| formula | space group | case | method | result |
|---|---|---|---|---|
| CuSnO2 | No. 99 | 2D slab, 2 ML | PBE+D3(BJ) | ⟨dNN⟩ 2.022 Å; thickness d from the bottommost to the topmost atom 5.931 Å |
| nickel(II) bromide (NiBr2) | No. 166 | 2D slab, 2 ML | PBE+D3(BJ) | ⟨dNN⟩ 2.531 Å; thickness d from the bottommost to the topmost atom 8.924 Å; mean spacing of neighbouring layers 6.099 Å |
| Ga2AlP2As(010) surface | No. 8 | 5.9 Å thick film | DFT-PBEsol | ⟨dNN⟩ 2.357 Å; vertical distance between the film's topmost and bottommost nuclei 4.473 Å; minimum interatomic distance 2.320 Å |
| indium (In) | No. 139 | (001) facet, 9.1 Å thick film | DFT-PBE | ⟨dNN⟩ 3.365 Å; vertical distance between the film's topmost and bottommost nuclei 6.985 Å; minimum interatomic distance 3.365 Å |
| molybdenum monoboride (MoB) | No. 141 | (110) facet, 4.4 Å thick film | DFT (LDA) | ⟨dNN⟩ 2.003 Å; vertical distance between the film's topmost and bottommost nuclei 2.666 Å; minimum interatomic distance 1.753 Å |
| vacancy-ordered double perovskite rubidium hexabromostannate(111) surface | No. 225 | 12.3 Å thick film | DFT-r2SCAN | ⟨dNN⟩ 2.856 Å; vertical distance between the film's topmost and bottommost nuclei 9.231 Å; minimum interatomic distance 2.612 Å |
| YbMg2Sb2 | P-3m1 | (0001) surface, 7.4 Å film | DFT-PBEsol | ⟨dNN⟩ 2.844 Å; vertical distance between the film's topmost and bottommost nuclei 4.950 Å; minimum interatomic distance 2.746 Å |
| CsFe2SiAs | I4mm | (100) surface, 5.5 Å film | DFT-PBEsol | ⟨dNN⟩ 2.549 Å; vertical distance between the film's topmost and bottommost nuclei 5.570 Å; minimum interatomic distance 2.268 Å |
| In2Sb2Te5Se | - | 2D slab | DFT-PBEsol | ⟨dNN⟩ 2.876 Å; thickness d from the bottommost to the topmost atom 7.107 Å; lattice constant a 4.208 Å; cell parameter along the b axis 7.254 Å; average distance from Te to its 3 nearest neighbors 2.972 Å; average distance from Se to its 3 nearest neighbors 2.794 Å |
| niobium arsenide (NbAs) | No. 109 | (110) facet, 7.3 Å thick film | DFT (LDA) | ⟨dNN⟩ 2.520 Å; vertical distance between the film's topmost and bottommost nuclei 6.288 Å; minimum interatomic distance 2.450 Å |
| RhCuAl4(100) surface | No. 97 | 9.0 Å thick film | DFT-PBEsol | ⟨dNN⟩ 2.477 Å; vertical distance between the film's topmost and bottommost nuclei 7.568 Å; minimum interatomic distance 2.440 Å |
| HfTiGe2 | P21/m | (010) surface, 7.6 Å film | DFT-PBEsol | ⟨dNN⟩ 2.569 Å; vertical distance between the film's topmost and bottommost nuclei 5.997 Å; minimum interatomic distance 2.492 Å |
| PdSeS(010) surface | No. 19 | 8.7 Å thick film | DFT-PBEsol | ⟨dNN⟩ 2.266 Å; vertical distance between the film's topmost and bottommost nuclei 7.500 Å; minimum interatomic distance 2.209 Å |
| TiVCo2Si2(100) surface | No. 31 | 7.2 Å thick film | DFT-PBE | ⟨dNN⟩ 2.310 Å; vertical distance between the film's topmost and bottommost nuclei 5.870 Å; minimum interatomic distance 2.244 Å |
| MgZn2SeTe2(100) surface | No. 44 | 8.5 Å thick film | DFT-PBEsol | ⟨dNN⟩ 2.525 Å; vertical distance between the film's topmost and bottommost nuclei 6.902 Å; minimum interatomic distance 2.398 Å |
| wurtzite MgO | P63mc | (10-10) surface, 8.6 Å film | DFT-PBEsol | ⟨dNN⟩ 1.921 Å; vertical distance between the film's topmost and bottommost nuclei 6.535 Å; minimum interatomic distance 1.887 Å |
| TiPdSi2(010) surface | No. 26 | 9.5 Å thick film | DFT-PBEsol | ⟨dNN⟩ 2.415 Å; vertical distance between the film's topmost and bottommost nuclei 8.812 Å; minimum interatomic distance 2.345 Å |
| TaSi2 | - | (0001) film, about 9 Å thick, with Zr for the outermost Ta | DFT-PBEsol | ⟨dNN⟩ 2.576 Å; thickness d from the bottommost to the topmost atom 6.918 Å; shortest interatomic distance between a substituted site and the remainder of the film 2.699 Å |
| silicon carbide (SiC) | No. 187 | 2D slab, 4 ML | rev-vdW-DF2 | ⟨dNN⟩ 1.788 Å; thickness d from the bottommost to the topmost atom 10.01 Å; mean spacing of neighbouring layers 3.332 Å |
| In3As2Sb(11-20) surface | No. 156 | 4.4 Å thick film | DFT-PBEsol | ⟨dNN⟩ 2.628 Å; vertical distance between the film's topmost and bottommost nuclei 3.155 Å; minimum interatomic distance 2.591 Å |
| InGaNAs(11-20) surface | No. 156 | 5.6 Å thick film | DFT-PBE | ⟨dNN⟩ 2.171 Å; vertical distance between the film's topmost and bottommost nuclei 4.786 Å; minimum interatomic distance 1.913 Å |
| ordered Sn0.5Ge0.5O2(001) surface | No. 13 | 7.6 Å thick film | DFT-PBE | ⟨dNN⟩ 1.901 Å; vertical distance between the film's topmost and bottommost nuclei 7.030 Å; minimum interatomic distance 1.800 Å |
| molybdenum digermanide (MoGe2) | No. 62 | (001) facet, 12.8 Å thick film | DFT-PBEsol | ⟨dNN⟩ 2.572 Å; vertical distance between the film's topmost and bottommost nuclei 11.21 Å; minimum interatomic distance 2.518 Å |
| CrPd3Co2O6(010) surface | No. 12 | 4.3 Å thick film | DFT-PBEsol | ⟨dNN⟩ 1.880 Å; vertical distance between the film's topmost and bottommost nuclei 2.781 Å; minimum interatomic distance 1.824 Å |